{"formula": "non-crystalline In–Ga–Zn oxide with [In]:[Ga]:[Zn] = 2:1:2", "case": "O atom (neighbours In at 2.09 Å (which has 6 O), In at 2.09 Å (4 O), In at 2.10 Å (6 O); 2.4 Å from the defect) at interstitial H (charge -1; as H on metal; nearest metals Ga at 1.7 Å, Ga at 1.8 Å, In at 2.7 Å, Zn at 3.0 Å and Ga at 3.3 Å)", "xc": "HSE06 ΔSCF on r²SCAN geometries", "remark": "not checked against measurements; a learned potential made the glass; usually not the lowest form at this charge; without the cell's charged background, about 0.2 eV higher per unit of positive charge", "core-level O 1s binding-energy shift (relative to its element's mean in the defect-free film) [eV]": -0.73}
{"formula": "wurtzite Al0.67Sc0.33N with Ca on 8.33% of the cation sites and O on 8.33% of the anion sites", "case": "stress-free, one quasi-random Al28Sc16Ca4N44O4 cell, uniform polarization reversal through the layered hexagonal structure", "xc": "HSE06 on r²SCAN+rVV10 geometries", "theoretical band gap (at the transition state) [eV]": 2.73}
{"formula": "gas-phase dissociative ionization e⁻ + SnMe2(NH2)2 → SnMe2(NH2) + NH2⁺ + 2 e⁻", "xc": "PBE0-D3(BJ)//ωB97X-D3(BJ)", "remark": "not checked against measurements", "thermochemical threshold energy at 0 K [eV]": 14.17}
{"formula": "T-phase (P42/nmc) Hf0.5Zr0.5O2 (110) film with 6 layers of metal ions and vacuum on both sides", "case": "Miller indices referred to a 3.6 × 3.6 × 5.2 Å cell, alternating Hf and Zr planes, 1 HF adsorbed per 26 Å² cell on each surface", "xc": "r²SCAN+rVV10", "remark": "not checked against measurements; it may have no barrier to the lower form; only metastable", "surface energy (mean of both faces, relative to the crystal and free HF at 0 K) [J/m²]": 0.64, "energy relative to the bulk monoclinic (P21/c) phase and free HF at 0 K [meV per cation]": 269.9, "energy change from the bare film (per HF taken up, negative if favorable) [eV]": -2.539, "energy above the lowest structure found for this film [meV per cation]": 34}
{"formula": "H interstitial defect in a low-density amorphous InGaZnO4 network (4.75 g cm⁻³)", "case": "168-atom model no. 1, EF = E_CBM, chemical potential from ½H2", "xc": "HSE06 (relaxed in HSE06)", "remark": "a learned potential made the glass; not checked against measurements", "formation energy at the most stable site (charge +1) [eV]": -0.65, "formation energy at the most stable site (charge -1, counting only the hydride at -1) [eV]": 0.14}
{"formula": "amorphous SiO2 surface bearing 4.1 OH groups per nm²", "case": "inhibitor layer of pinacolborane (bound by HBpin + H* → BC6H12O2* + H2), in-plane cell area 1.45 nm²", "xc": "rev-vdW-DF2//r²SCAN+rVV10", "remark": "r2SCAN+rVV10 missed its lab check on layers' densities and losses; one patch of a glass that a learned potential made; sensitive to the site; the slab has a lower form; this layer may not form", "reaction energy per added molecule (from 0 to 0.7 per nm²) [eV]": -1.70, "reaction energy per added molecule (from 0.7 to 1.4 per nm²) [eV]": -1.10, "reaction energy per added molecule (from 1.4 to 2.1 per nm²) [eV]": -1.28, "reaction energy per added molecule (from 2.1 to 2.8 per nm²) [eV]": -0.86, "reaction energy per added molecule (from 2.8 to 3.4 per nm²) [eV]": 0.12}
{"formula": "Al(N(CH3)2)2Cl/Al3Ti(110) (Al-terminated)", "xc": "optB88-vdW//rev-vdW-DF2", "remark": "the same calculation in rev-vdW-DF2 missed its lab check on binding energies", "harmonic free energy of adsorption at 10 Pa (200 °C) [eV]": -1.26, "harmonic free energy of adsorption at 10 Pa (300 °C) [eV]": -0.94, "harmonic free energy of adsorption at 10 Pa (400 °C) [eV]": -0.63}
{"formula": "non-crystalline In–Ga–Zn oxide with [In]:[Ga]:[Zn] = 5:1:3", "case": "In atom (bonded to 6 O at 2.12 to 2.51 Å), no defects, quench #2", "xc": "LAK on r²SCAN geometries", "remark": "such values missed their lab check, which had only other elements; a learned potential made the glass", "quadrupole coupling C_Q of ¹¹⁵In [MHz]": -103}